{"formula": "gas-phase protolytic release of EtCpH from (EtCp)Rh(CO)2 by CH3OH, leaving Rh(CH3O)(CO)2", "case": "EtCpH: 1-ethylcyclopentadiene", "xc": "ωB97X-D3(BJ)", "molar activation entropy from infinitely separated reactants along the singlet reaction path at 1 bar and 298 K [J/(mol K)]": -171.3, "zero-point vibrational energy contribution to the enthalpy of activation from separated reactants along the singlet path [kJ/mol]": -7.9}
{"formula": "amorphous multicomponent oxide with In, Ga and Zn cations in a mole ratio of 5:1:3", "case": "Zn atom (bonded to 3 O; to 4 O without the defect; 3.60 Å from the defect) at interstitial H (charge -1; as a hydroxyl; nearest metals In at 2.3 Å, Zn at 2.5 Å, In at 2.5 Å, In at 2.7 Å and Zn at 3.0 Å)", "xc": "LAK on r²SCAN geometries", "remark": "such values missed their lab check; a learned potential made the glass; metals trap two of the electrons, and in HSE06 such forms are almost never as stable as charge +1; includes a lasting rearrangement of the glass", "⁶⁷Zn quadrupolar coupling constant C_Q [MHz]": 19.6}
{"formula": "hexagonal lanthanum(III) oxide", "case": "substitutional Ni on the La site, net spin 6 μB at charge +3 and 5 μB at charge +2", "xc": "HISS", "remark": "the same atoms are lower as another defect; the spin is unsure", "total mass-weighted distortion ΔQ (+3/+2) [amu^½ Å]": 3.61, "maximum atomic displacement between charge states +3 and +2 [Å]": 0.17}
{"formula": "gaseous V(NtBu)F3", "case": "name: (tert-butylimido)trifluorovanadium", "xc": "G0W0@ωB97X-D3(BJ)//ωB97X-D3(BJ)", "remark": "not checked against measurements", "EB of occupied level 13 (numbered from the HOMO, degenerate levels grouped) [eV]": 18.7, "EB of occupied level 14 (numbered from the HOMO, degenerate levels grouped) [eV]": 23.1, "EB of occupied level 15 (numbered from the HOMO, degenerate levels grouped) [eV]": 23.9, "EB of occupied level 16 (numbered from the HOMO, degenerate levels grouped) [eV]": 27.8, "EB of occupied level 17 (numbered from the HOMO, degenerate levels grouped) [eV]": 35.5}
{"formula": "zircon-type hafnium orthosilicate", "case": "substitutional Ni on the Hf site, in its lowest form at each charge", "xc": "r2SCAN meta-GGA", "remark": "the supercell may bias an open shell's anisotropy; not checked against measurements", "slope of defect formation energy vs. (001) biaxial tensile strain, charge state -1, Fermi level at VBM [meV/%]": 89, "strain derivative of the defect formation energy for uniaxial stress along [100] (tensile strain positive), charge state -1, EF at the VBM, minimum over defect orientations [meV/%]": 24, "strain coefficient of the formation energy (tension positive) for uniaxial loading along [100] with free lateral relaxation, most positive over orientations, charge -1, Fermi level at EV [meV/%]": 61}
{"formula": "F on O's site in amorphous In-Zn oxide (In:Zn = 5:1)", "case": "mean over sites", "xc": "HSE06 hybrid DFT", "remark": "a learned potential made the glass; not checked against measurements; the sites that gave a value needn't be typical; some of the neutral vacancies are shallow in r2SCAN, and may ionise in a larger cell", "Fermi level, counted upwards from the conduction band minimum, at which the ion takes two electrons and parts into a neutral O vacancy and a distant ion (charge +1) [eV]": 1.13}
{"formula": "2H-phase MoTe2 (P63/mmc) with 1% Sb-for-Te substitution (dopant concentration 2.6×10²⁰ cm⁻³)", "case": "bulk layered crystal, periodic array of neutral dopants, at the undoped r2SCAN+rVV10 lattice, no spin-orbit coupling", "xc": "r²SCAN on r²SCAN+rVV10 geometries", "remark": "not checked against measurements", "theoretical forbidden energy gap of the dopant-free host [eV]": 0.879}
{"formula": "polar orthorhombic HfO2 (space group Pca2_1) with 3.12% of the cations replaced by Sr and 3.12% by W", "case": "stress-free, one quasi-random Hf30SrWO64 cell, uniform polarization reversal through the tetragonal structure", "xc": "r²SCAN+rVV10", "remark": "not checked against measurements; the tetragonal structure is distorted", "reaction energy of polarization switching, E_final − E_initial, without dopant rearrangement [meV per formula unit]": -6.6, "spontaneous polarization Ps (half the switched charge along c) [μC/cm²]": 53.0}
{"formula": "bixbyite indium sesquioxide", "sg": "No. 206", "case": "C–H defect pair (C_O–H_i), net spin 1 μB at charge 0 and 0 μB at charge -1", "xc": "r2SCAN meta-GGA", "remark": "one charge is never the lowest (negative U); such energies were too low in their lab check", "vertical photoionisation energy for electron release from charge state -1 [eV]": 0.76}
{"formula": "beta-gallia", "sg": "No. 12", "case": "Be–H defect pair (Be_Ga–H_i), charge 0, on the Ga site with 4 O at 1.84 to 1.87 Å, atom: O with 1 H at 0.97 Å, 1 Be at 1.94 Å and 2 Ga at 2.08 Å, 1.0 Å from the defect", "xc": "r²SCAN ΔSCF", "remark": "such values missed their lab check", "O 1s BE shift referenced to the same crystallographic site in the pristine host [eV]": 1.67, "O 1s binding energy minus its site-averaged value in the defect-free lattice [eV]": 1.44, "initial-state O 1s binding-energy shift with respect to the corresponding site in the pristine crystal [eV]": 1.14, "final-state contribution to the O 1s core-level shift relative to the same site in the perfect crystal [eV]": 0.53}
{"formula": "reaction CoCp(CO)2* → Co(CO)2* + (Cp)* on Si-terminated CoSi2(111) precovered with 2.0 (Cp) per nm²", "case": "1.49 nm² cell", "xc": "harmonic transition-state theory on rev-vdW-DF2", "remark": "this method missed its lab check on clean surfaces' barriers; the layer rearranges into a higher form than its reference, and a lower one may exist; the search may have missed a lower arrangement of the layer; DFT didn't follow the whole path; may be too fast, as any rise to the separated fragments isn't counted", "log₁₀ of the forward rate constant kf (s⁻¹) at 200 °C": 0.4, "log₁₀ of the forward rate constant kf (s⁻¹) at 300 °C": 2.8, "log₁₀ of the forward rate constant kf (s⁻¹) at 400 °C": 4.4}
{"formula": "reaction of S(O)2(OH)(OOH) with Ge(OH)(GeH3)3 in water to give H2SO4 and Ge(OH)(GeH3)2(OGeH3)", "case": "undissociated molecules at 1 mol/L in pure water, no explicit solvent", "xc": "ωB97M-V/SMD//B3LYP-D4", "remark": "checked against only a few measurements", "ΔG_rxn at 25 °C [kJ/mol]": -386.1, "electronic energy of reaction [kJ/mol]": -389.5}
{"formula": "partially I-substituted Si(110):H (one H per top Si atom, 0.8 H nm⁻² exchanged for I)", "case": "reaction H(surface) + HI(g) → I(surface) + H2(g), 1.25 nm² cell", "xc": "RPBE//r²SCAN+rVV10", "remark": "r2SCAN+rVV10 missed its lab check on metals", "average ΔE of reaction over the coverage range from zero to the present coverage [eV]": -0.51}
{"formula": "Zn4SeS3", "sg": "No. 215", "case": "substitutional Bi on the S site, an ordered alloy", "xc": "r2SCAN meta-GGA", "remark": "this charge state isn't settled", "bismuth Bader net charge at a total defect charge of +5 [e]": 1.26, "bismuth Bader net charge at a total defect charge of +2 [e]": 0.16, "bismuth Bader net charge at a total defect charge of +1 [e]": -0.10, "bismuth Bader net charge at a total defect charge of 0 [e]": -0.35, "bismuth Bader net charge at a total defect charge of -1 [e]": -0.58}
{"formula": "O vacancy near the interface of SiO2-on-Si(001) (structure model 3)", "case": "0.9 Å into the Si from interface 1, total charge 0, reaction: Si-Si + H2O → Si-OH + H-Si", "xc": "RPBE", "remark": "one path at one site in one model; the bonds that change differ from those named; not checked against measurements", "ETS relative to neutral site + H2O(g) [eV]": 1.07, "final-state energy relative to the isolated neutral site and gas-phase H2O [eV]": -0.19}
{"formula": "Ga segregated at the Σ9 (221)[1-10] symmetric tilt grain boundary in fcc Cu", "case": "most stable site, one solute atom per 0.77 nm²", "xc": "r2SCAN meta-GGA", "minimum Ga-Cu distance from the solute [Å]": 2.39, "Bader charge of solute Ga [e]": 0.23, "Ga solute Voronoi volume [Å3]": 12.1}